Computed values

compound & case & method & remark & result \\
\hline
amorphous In-Ga-Zn-O (In:Ga:Zn = 2:3:1) & O atom (bonded to 1 Ga and 2 Zn; 2.76 Å from the defect) at an O vacancy holding one H (charge -1; as H on metal; the missing O was bonded to 2 In and 1 Ga; nearest metals In at 1.6 Å, Ga at 2.4 Å, In at 2.4 Å, Ga at 2.8 Å and Zn at 3.1 Å) & LAK on r²SCAN geometries & such values missed their lab check; a learned potential made the glass; metals trap two of the electrons, and in HSE06 such forms are almost never as stable as charge +1 & ¹⁷O quadrupole coupling C_Q (eQV_zz/h) 4.99 MHz \\
gas-phase protolysis Pt(CH3)2(cod) + HN(CH3)2 → Pt(N(CH3)2)(CH3)(cod) + CH4 & cod: 1,5-cyclooctadiene & ωB97X-D3(BJ) & - & distance between the Pt and C atoms of the reacting bond in the first reactant 2.06 Å; first-reactant Mayer bond order for the Pt–C bond that undergoes reaction 0.93; Hirshfeld charge of Pt in the first reactant 0.36 e; H–N bond length (reacting bond, second reactant) 1.01 Å; Mayer bond index for the H-N bond that reacts in the second reactant 0.98 \\
the aqueous cleavage of the Ge-O bond of Ge(OH)-OGeOH (a cluster model of GeO) by HCl & 3 further explicit waters, etchant at 1 mol/L, its parts already together, associative path & ωB97M-V/SMD//B3LYP-D4 & this method missed its lab check; no saddle was found, so a constrained structure stands in for it & ΔG of TS1 for Ge-O bond formation at 25 °C with respect to the separate reactants 13.0 kJ/mol \\
monoclinic ZrO$_2$ & Ge$_\text{Zr}$–Sc$_\text{Zr}$ complex, charge 0, spin 1/2, about C1 symmetry, nucleus: Ge with 6 O at 1.86 to 2.02 Å, part of the defect, 1.86 Å from the atom with the most spin & DD-PBE0 on HSE06 geometries & a lower, rearranged state exists; the isotropic part lacks core polarization & isotropic component of the germanium-73 hyperfine tensor 7.33 MHz; ⁷³Ge axial hyperfine parameter b (defined by A∥ = a + 2b) 0.21 MHz \\
H interstitial close to the Ge(001)/HfO$_2$ interface & 0.2 Å into the amorphous HfO2 from interface 1, the upper (001) face of Ge against HfO2, bonded to 1 O at charge +1, bonded to 1 O at charge -1 & r2SCAN & one site in one model; includes a wider rearrangement of the stack; the H stays a proton, with its electrons on the stack's own atoms; its depth differs with its charge; the same calculation in HSE06 missed its lab check & effective Hubbard correlation energy U of the defect at charge 0 -0.28 eV \\
B in place of Si at the coincidence-lattice heterointerface of C54 TiSi$_2$(001) and N-terminated TiN(111) & solute on the Si sublattice 1.0 Å from the interface plane, one solute atom per 1.38 nm² of interface, 7:19 surface-cell coincidence, in-plane rotation of 4.2°, in-plane strains of -3.1% and -3.6% in TiN, a the shortest and c the longest lattice vector & r2SCAN & not checked against measurements; an idealized interface, with no sites tried inside the TiN & solute binding energy relative to a substitutional site in bulk TiSi$_2$, negative if bound -1.58 eV \\
pyridine adsorbed on GaN(0001), with H on three in four of the top Ga atoms & coverage 0.95 per nm², reacted: C5H7N (with H2 from the surface, on Ga) & rev-vdW-DF2//r²SCAN+rVV10 & not checked against measurements; the slab has an unscreened polarization field; other products may be lower & reactive adsorption energy relative to the gas-phase molecule (negative = exothermic) -1.49 eV \\
fluorinated (001) surface of monoclinic HfO$_2$ with a bridging F coverage of 7.6 nm⁻² & C atom (bonded to 2 H and C) of intact adsorbed C2H4, adsorption density 0.95 nm⁻² & HSE06 ΔSCF on r²SCAN+rVV10 geometries & its lab check passed, but had no case like this; one of several forms of this termination; the surface is metastable, as it has a lower form & E$_B$(C 1s) (adsorbate-free surface E$_{vac}$ = 0, calibrated to one experimental line) 290.80 eV \\